| compound | space group | case | theory | remark | result |
|---|---|---|---|---|---|
| cyclo[CH2CHCHCHCHCHCHCH] adsorbed on Cu(111) | - | - | rev-vdW-DF2 | this method missed its lab check | formation energy (against CH4(g) and H2(g)) 8.68 eV |
| Hf(cyclo[C(CH2)CHCHCHCH]) adsorbed on Si-terminated HfSi(210) (axes b < c < a) | - | - | rev-vdW-DF2 | this method missed its lab check | formation energy (against Hf(s), CH4(g) and H2(g)) 5.10 eV |
| CCH2CH2C on Ir(211) with 3.7 preadsorbed O atoms per nm² | - | 1.09 nm² cell | r²SCAN+rVV10//rev-vdW-DF2 | the same calculation in rev-vdW-DF2 missed its lab check on clean surfaces | formation energy (against CH4(g) and H2(g)) 3.46 eV; change in adsorption energy from the clean surface (positive if weaker) 0.72 eV |
| N on O's site in amorphous In-Ga-Zn oxide (In:Ga:Zn = 1:2:1) | - | at an O site originally bonded to Zn at 1.87 Å, Zn at 1.91 Å, In at 1.99 Å, Fermi level at the conduction band minimum, against ½N2 and ½O2 | HISS | a learned potential made the glass; not checked against measurements, and a related check on crystals missed; one site in one model | formation energy (charge -1) 3.37 eV |
| CH3C(C)CH2* on Al/Co-terminated CoAl(110) | - | - | rev-vdW-DF2 | this method missed its lab check | formation energy (against CH4(g) and H2(g)) 3.38 eV |
| SiH3SiH2SiH2/NiSi(010) (Ni/Si-terminated, axis convention b < a < c) | - | - | rev-vdW-DF2 | this method missed its lab check | formation energy (against SiH4(g) and H2(g)) -1.61 eV |
| SiH on Mo(110) with 10.7 preadsorbed F atoms per nm² | - | 1.12 nm² cell | r²SCAN+rVV10//rev-vdW-DF2 | the same calculation in rev-vdW-DF2 missed its lab check on clean surfaces; the layer rearranges into a higher form than its reference, and a lower one may exist; the layer has a lower arrangement that the search missed | formation energy (against SiH4(g) and H2(g)) -1.17 eV; change in adsorption energy from the clean surface (positive if weaker) 0.45 eV |
| V_N defect in the interface region of SiO2 on GaN(1-100) | - | 6.2 Å into the GaN from interface 2, at a site bonded to 4 Ga, Fermi level at the VBM of GaN, against N2 molecules | HISS | one site in one model; not checked against measurements | formation energy (charge +3) -0.37 eV; formation energy (charge +2) 0.37 eV; formation energy (charge +1) 1.10 eV; formation energy (charge 0) 4.60 eV; formation energy (charge -1) 8.24 eV |
| Cl at an interstitial site in amorphous InGaZnO4 formed by cooling at 3 K/ps | - | at a site where it rests at charge -1 as a chloride ion, with Cl bonded to In at 2.64 Å, Ga at 2.65 Å, Fermi level at the conduction band minimum, against ½Cl2 | DD-PBE0 | a learned potential made the glass; not checked against measurements; one site in one model | formation energy (charge -1) -1.37 eV |
| cubic NiAl | #221 | neutral V_Ni defect, rich limits set by the pure elements or spontaneous vacancies, ignoring other compounds | PBEsol on r²SCAN geometries | not checked against measurements | formation energy (Ni-rich) 1.12 eV; formation energy (Al-rich) 0.00 eV |
| CHCHC adsorbed on N-terminated ε-TaN(10-11) | - | - | rev-vdW-DF2 | this method missed its lab check | formation energy (against CH4(g) and H2(g)) 2.73 eV |
| oxygen vacancy near the a-Al2O3/a-InGa3Zn2O8 interface | - | 4.9 Å into the amorphous InGa3Zn2O8 from interface 1, at a site bonded to 1 Ga + 1 In + 1 Zn, Fermi level at the VBM of amorphous InGa3Zn2O8, against O2 molecules | r²SCAN | one site in one model; a lower structure may be missing; not checked against measurements | formation energy (charge +2) 0.10 eV |
| N vacancy in the near-interface region of Si3N4 on polar-face Al0.25Ga0.75N | - | 1.8 Å into the amorphous Si3N4 from interface 2, the N face, (000-1), of Al0.25Ga0.75N against Si3N4, at a site bonded to 3 Si, Fermi level at the VBM of Al0.25Ga0.75N, against N2 molecules | HSE | one site in one model; the carrier is trapped on other atoms nearby; not checked against measurements | formation energy (charge 0) 3.57 eV |
| an O vacancy near the interface of Al2O3 on 4H-SiC(0001) | - | 0.5 Å into the amorphous Al2O3 from interface 2, the C face, (000-1), of 4H-SiC against Al2O3, at a site bonded to 1 Al + 1 C, Fermi level at the VBM of 4H-SiC, against O2 molecules | HISS | one site in one model; includes a wider rearrangement of the stack; the carrier is trapped on other atoms nearby; not converged with the cell's size; not checked against measurements | formation energy (charge -1) 5.12 eV |
| atomic Si adsorbed on Si/Ti-terminated Ti5Si3(0001) | - | - | optB88-vdW//rev-vdW-DF2 | the same calculation in rev-vdW-DF2 missed its lab check; the program warned about an electronic state | formation energy (against SiH4(g) and H2(g)) -0.36 eV |
| BC adsorbed on Si-terminated NiSi2(111) | - | - | optB88-vdW//rev-vdW-DF2 | the same calculation in rev-vdW-DF2 missed its lab check | formation energy (against BH3(g), CH4(g) and H2(g)) 2.13 eV |
| SiCl2OH* on mixed Ru/Si-terminated RuSi(110) (CsCl structure) | - | - | RPBE//rev-vdW-DF2 | the same calculation in rev-vdW-DF2 missed its lab check | formation energy (against H2O(g), SiH4(g), HCl(g) and H2(g)) -2.69 eV |
| Ta(CH3CH(CH2)CH3)I4 adsorbed on Al-terminated Al3Ta(110) | - | - | RPBE//rev-vdW-DF2 | the same calculation in rev-vdW-DF2 missed its lab check; some starts fell apart, so it may be short-lived | formation energy (against Ta(s), CH4(g), HI(g) and H2(g)) 0.45 eV |
| C interstitial near the SiO2/4H-SiC(1-100) interface | - | 5.7 Å into the amorphous SiO2 from interface 1, bonded to 1 O + 1 Si at charge +2, bonded to 1 O + 2 Si at charge -2, Fermi level at the VBM of 4H-SiC, against graphite | HISS | one site in one model; includes a wider rearrangement of the stack; the defect moves or rebonds away from this site; not checked against measurements | formation energy (charge -2) 13.16 eV |
| PH2 adsorbed on Pt(111) | - | - | r²SCAN+rVV10//rev-vdW-DF2 | the same calculation in rev-vdW-DF2 missed its lab check | formation energy (against PH3(g) and H2(g)) -2.44 eV |
| CH3CC/Co(0001) adsorption system | - | - | RPBE//rev-vdW-DF2 | the same calculation in rev-vdW-DF2 missed its lab check | formation energy (against CH4(g) and H2(g)) 3.89 eV |
| atomic O adsorbed on Ru(0001) precovered with 2.9 tmm per nm² | - | 1.02 nm² cell, tmm: trimethylenemethane | RPBE//rev-vdW-DF2 | the same calculation in rev-vdW-DF2 missed its lab check on clean surfaces | formation energy (against H2O(g) and H2(g)) 0.15 eV; change in adsorption energy from the clean surface (positive if weaker) 0.33 eV |
| interstitial O2 in an amorphous In–Ga–Zn oxide with atomic ratio In:Ga:Zn = 2:1:3 | - | at a site beside a void where it rests at charge 0 as a triplet O2 molecule, with O bonded to Zn at 2.29 Å, and O bonded to In at 2.55 Å, Fermi level at the conduction band minimum, against O2 gas | HSE | a learned potential made the glass; not checked against measurements, and a related check on crystals missed; without dispersion; one site in one model; includes a lasting rearrangement of the glass | formation energy (charge -2) 0.37 eV |
| N on O's site in amorphous In-Ga-Zn oxide (In:Ga:Zn = 1:4:1) | - | at an O site originally bonded to Ga at 1.80 Å, Ga at 1.81 Å, Ga at 2.03 Å, Fermi level at the conduction band minimum, against ½N2 and ½O2 | HSE | a learned potential made the glass; not checked against measurements, and a related check on crystals missed; one site in one model | formation energy (charge -1) 4.13 eV |
| an O vacancy near the interface of monoclinic HfO2(001) on amorphous SiO2 | - | 0.6 Å into the amorphous SiO2 from interface 1, at a site bonded to 1 Hf + 1 Si, Fermi level at the VBM of monoclinic HfO2, against O2 molecules | HISS | one site in one model; not checked against measurements | formation energy (charge +2) -3.92 eV; formation energy (charge +1) 1.64 eV; formation energy (charge 0) 5.65 eV; formation energy (charge -1) 11.82 eV; formation energy (charge -2) 18.72 eV |
| F on O's site in amorphous In-Ga-Zn oxide (In:Ga:Zn = 10:1:1) | - | at an O site originally bonded to Ga at 1.86 Å, In at 2.18 Å, In at 2.24 Å, In at 2.28 Å, Fermi level at the conduction band minimum, against ½F2 and ½O2 | r²SCAN | a learned potential made the glass; not checked against measurements; one site in one model; in a larger cell the conduction band may take its electrons | formation energy (charge -1) 0.78 eV |
| interstitial O in amorphous In-Ga-Zn-O with an In:Ga:Zn atomic ratio of 3:1:1 | - | at a site where it rests at charge 0 as a peroxide ion, with O bonded to Ga at 2.08 Å, In at 2.11 Å, and O bonded to In at 2.18 Å, In at 2.24 Å, In at 2.43 Å, Fermi level at the conduction band minimum, against ½O2 | DD-PBE0 | a learned potential made the glass; not checked against measurements, and a related check on crystals missed; one site in one model | formation energy (charge 0) 1.09 eV; formation energy (charge -2) -1.49 eV |
| HCO adsorbate on PtSi(011) with Si termination, indexed with axes b < a < c | - | - | r²SCAN+rVV10//rev-vdW-DF2 | the same calculation in rev-vdW-DF2 missed its lab check | formation energy (against CH4(g), H2O(g) and H2(g)) 1.51 eV |
| Al(C2H5)2Cp adsorbed on Al-terminated θ-CuAl2(001) | - | - | rev-vdW-DF2 | this method missed its lab check | formation energy (against Al(C2H5)2Cp(g)) -1.16 eV; formation energy (against Al(s), CH4(g) and H2(g)) 7.47 eV |
| interstitial O2 in an amorphous In–Ga–Zn oxide with atomic ratio In:Ga:Zn = 2:1:1 | - | at a site beside a void where it rests at charge 0 as a triplet O2 molecule, with O bonded to no metal, and O bonded to no metal, Fermi level at the conduction band minimum, against O2 gas | r²SCAN | a learned potential made the glass; not checked against measurements, and a related check on crystals missed; without dispersion; one site in one model | formation energy (charge 0) -0.17 eV; formation energy (charge -1) -0.32 eV |
| N_O defect in a-In-Zn-O (In/Zn = 1/3) | - | at an O site originally bonded to Zn at 1.96 Å, Zn at 1.96 Å, Zn at 2.00 Å, Zn at 2.05 Å, Fermi level at the conduction band minimum, against ½N2 and ½O2 | r²SCAN | a learned potential made the glass; not checked against measurements, and a related check on crystals missed; one site in one model; the holes would rather be in the valence band | formation energy (charge +1) 5.65 eV |
| interstitial N2 in an amorphous In–Ga–Zn oxide with atomic ratio In:Ga:Zn = 5:1:3 | - | at a site beside a void where it rests at charge 0 as an N2 molecule, with N bonded to Zn at 2.24 Å, and N bonded to no metal, Fermi level at the conduction band minimum, against N2 gas | r²SCAN | a learned potential made the glass; not checked against measurements; without dispersion; one site in one model | formation energy (charge 0) 1.42 eV |